{"formula": "Co", "sg": "Fm-3m", "case": "(111) surface, 8.0 Å film", "xc": "WC", "remark": "doubtful: it includes the strain energy of another functional's geometry", "surface energy [J/m2]": 3.10, "expt.": "Co (Fm-3m): mean surface energy 2.282 J/m² (high temperature, near melting point)"}
{"formula": "ordered In₀.₅Ga₀.₅Se₀.₅Te₀.₅", "sg": "No. 156", "case": "germanium incorporated on the gallium sublattice (GeGa) (next to 1 In and 3 Te), 1 in 8", "xc": "revPBE+D3", "remark": "doubtful: the moment doesn't fit the electron count, so bands are partly filled on this k-mesh", "theoretical gap between filled and empty levels [eV]": 0.000}